compound; space group; case; theory; remark; result
LiCuIn2Se4; I-4; ε_biax = -0.5% in the (001) plane; MS2; -; hole mass (harmonic mean over directions) 0.314 m_e
ordered AlP0.5As0.5; P3m1; -; PBE; -; hole mass (harmonic mean over directions) 0.325 m_e
Rb2YTe2F; Cmmm; -; MS2; -; hole mass (harmonic mean over directions) 0.545 m_e
ordered Hf0.25Zr0.75O2; P-4m2; ε_[110] = +0.8%, uniaxial; r2SCAN; doubtful; hole mass (harmonic mean over directions) 1.527 m_e
Be2YN2Cl; P-6m2; ε_biax = +0.8% in the (0001) plane; LDA; doubtful; hole mass (harmonic mean over directions) 1.256 m_e
alpha-Si3N4; P31c; -; GFN1-xTB (tight binding); doubtful; hole mass (harmonic mean over directions) 2.508 m_e
NaCl-type RbI; -; pressure: 4.5 GPa; rSCAN; -; hole mass (harmonic mean over directions) 0.838 m_e
LaBiAl2O6; P42/mcm; -; r2SCAN+D3(BJ); -; "hole mass (harmonic mean over directions) 1.022 m_e; energy relative to the I-42m order 3.481 meV/atom"
anatase-type SnO2; I41/amd; -4.5% biaxial strain in the (100) plane, other dimensions held; r2SCAN; doubtful; hole mass (harmonic mean over directions) 2.456 m_e
InGa6AlN8; Cm; ε_[100] = +3%, uniaxial; LAK; -; hole mass (harmonic mean over directions) 0.657 m_e
SrCaSn2O6; Fm-3m; pressure: 5 GPa; PBE; doubtful; hole mass (harmonic mean over directions) 1.011 m_e
ScHf2NbO8; Cmm2; -; PBE; -; hole mass (harmonic mean over directions) 1.937 m_e
cubic BaCl2; -; -; LDA; -; hole mass (harmonic mean over directions) 1.052 m_e
Cs2Ga2SO3; R-3m; -; PBE; doubtful; hole mass (harmonic mean over directions) 2.330 m_e
Ba3ZrTi2O9; P4/mmm; -; LDA; doubtful; hole mass (harmonic mean over directions) 1.181 m_e
GaAl2PAs2; Cm; -; r2SCAN; -; hole mass (harmonic mean over directions) 0.255 m_e